Calculated properties

[r²SCAN on HSE06 geometries] Ge, niobium at a substitutional site, at the measured lattice, charge -1, spin 1, about Td symmetry, nucleus: Ge with 3 Ge at 2.44 Å and 1 Nb at 2.53 Å, 2.53 Å from the atom with the most spin, mean of 4 alike (remark: a mean over unlike nuclei or directions): site spin magnetisation (Voronoi-cell integration) = 0.032 electrons
[PBEsol on HSE06 geometries] 4H-SiC (P63mc), phosphorus-magnesium pair (P_Si–Mg_Si), 4H polytype, charge 0, spin 1/2, on the quasi-cubic site of Si and the quasi-cubic site of Si, about C1 symmetry, nucleus: Si with 4 C at 1.87 to 1.89 Å, 1.87 Å from the atom with the most spin: site spin magnetisation (Voronoi-cell integration) = 0.010 electrons
[PBEsol on HSE06 geometries] sapphire (Al2O3), vacancy-lanthanum pair (V_O–La_Al), charge +1, spin 1/2, about C1 symmetry, nucleus: Al with 5 O at 1.78 to 2.00 Å, 2.94 Å from the atom with the most spin: site spin magnetisation (Voronoi-cell integration) = 0.152 electrons
[hybrid DFT (HSE06)] sinoite (Si2N2O), aluminum-aluminum pair (Al_Si–Al_Si), charge 0, spin 1, about C1 symmetry, nucleus: Si with 1 O at 1.61 Å and 3 N at 1.67 to 1.77 Å, 3.38 Å from the atom with the most spin: site spin magnetisation (Voronoi-cell integration) = -0.009 electrons, s contribution to the site's PAW-sphere spin magnetisation = -0.003 electrons, atomic p spin population ρ_p (PAW sphere) = -0.010 electrons
[r²SCAN on HSE06 geometries] rutile SnO2 (P42/mnm), niobium-aluminum pair (Nb_Sn–Al_Sn), charge +1, spin 1/2, about Cs symmetry, nucleus: Sn with 6 O at 2.07 to 2.08 Å, 4.61 Å from the atom with the most spin: site spin magnetisation (Voronoi-cell integration) = -0.001 electrons
[hybrid DFT (HSE06)] α-quartz SiO2 (P3221), sodium-hafnium pair (Na_i–Hf_Si), charge 0, spin 1/2, about C1 symmetry, nucleus: Si with 4 O at 1.58 to 1.64 Å, 3.52 Å from the atom with the most spin (remark: this charge is never the stable one): site spin magnetisation (Voronoi-cell integration) = 0.005 electrons, s contribution to the site's PAW-sphere spin magnetisation = 0.001 electrons, atomic p spin population ρ_p (PAW sphere) = 0.001 electrons, integrated d spin density inside the atomic PAW sphere = 0.001 electrons
[DD-PBE0 on HSE06 geometries] tetragonal HfSiO4 (I41/amd), hydrogen-boron pair (H_i–B_Si), charge +1, spin 1/2, about C1 symmetry, nucleus: Si with 4 O at 1.62 to 1.63 Å, 3.2 Å from the atom with the most spin: site spin magnetisation (Voronoi-cell integration) = -0.001 electrons
[PBEsol on HSE06 geometries] ordered Hf0.5Zr0.5O2 (Pc), vacancy-tantalum pair (V_O–Ta_Hf), polar orthorhombic phase, Hf and Zr in alternate (001) planes, charge -2, spin 1/2, on the O site with 1 Hf and 2 Zr at a mean 2.11 Å, about C1 symmetry, nucleus: Zr with 6 O at 2.03 to 2.31 Å, 3.06 Å from the atom with the most spin: site spin magnetisation (Voronoi-cell integration) = 0.083 electrons
[DD-PBE0 on HSE06 geometries] HfO2 (Pca21), W on Hf's site, charge +1, spin 1/2, about C1 symmetry, nucleus: Hf with 7 O at 2.03 to 2.26 Å, 3.48 Å from the atom with the most spin (remark: the electron may be partly the host's own): site spin magnetisation (Voronoi-cell integration) = 0.003 electrons
[PBEsol on HSE06 geometries] zincblende Si0.5Ge0.5, silver atom occupying a silicon lattice site, an ordered alloy, charge -2, spin 1/2, about C1 symmetry, nucleus: Si with 4 Ge at 2.40 to 2.41 Å, 6.01 Å from the atom with the most spin: site spin magnetisation (Voronoi-cell integration) = 0.035 electrons
[hybrid DFT (HSE06)] Si, selenium-bismuth pair (Se_Si–Bi_Si), charge 0, spin 1/2, about C3v symmetry, nucleus: Si with 3 Si at 2.33 to 2.34 Å and 1 Se at 2.44 Å, with the most spin, mean of 3 alike (remark: probably depends on the cell's size): site spin magnetisation (Voronoi-cell integration) = 0.108 electrons, s contribution to the site's PAW-sphere spin magnetisation = 0.003 electrons, atomic p spin population ρ_p (PAW sphere) = 0.036 electrons
[PBEsol on HSE06 geometries] InP, phosphorus-nitrogen pair (P_In–N_P), charge +1, spin 1/2, about C3v symmetry, nucleus: In with 1 N at 2.21 Å and 3 P at 2.56 to 2.58 Å, 2.21 Å from the atom with the most spin, mean of 3 alike (remark: this charge is never the stable one): site spin magnetisation (Voronoi-cell integration) = -0.009 electrons
[PBEsol on HSE06 geometries] wurtzite GaN (P63mc), Fe on Ga's site next to interstitial N, charge +2, spin 2, about C1 symmetry, nucleus: Ga with 4 N at 1.94 to 1.97 Å, 3.26 Å from the atom with the most spin (remark: may be spin-contaminated): site spin magnetisation (Voronoi-cell integration) = 0.014 electrons
[PBEsol on HSE06 geometries] monoclinic ZrO2, vacancy-chlorine pair (V_O–Cl_O), charge 0, spin 1/2, on the O site with 3 Zr at a mean 2.09 Å and the O site with 3 Zr at a mean 2.09 Å, about C1 symmetry, nucleus: Zr with 7 O at 2.06 to 2.25 Å, 3.36 Å from the atom with the most spin: site spin magnetisation (Voronoi-cell integration) = 0.029 electrons
[DD-PBE0 on HSE06 geometries] ZrSiO4 (I41/amd), F on O's site next to P on Si's site, charge +1, spin 1/2, about Cs symmetry, nucleus: Si with 4 O at 1.63 to 1.65 Å, 2.72 Å from the atom with the most spin (remark: this charge is never the stable one): site spin magnetisation (Voronoi-cell integration) = 0.021 electrons
[PBEsol on HSE06 geometries] wurtzite AlN (P63mc), O on N's site next to Zr on Al's site, charge 0, spin 1, about Cs symmetry, nucleus: Zr with 4 N at 2.10 to 2.69 Å and 1 O at 2.21 Å, part of the defect and with the most spin (remark: the ground state is unsure): site spin magnetisation (Voronoi-cell integration) = 0.958 electrons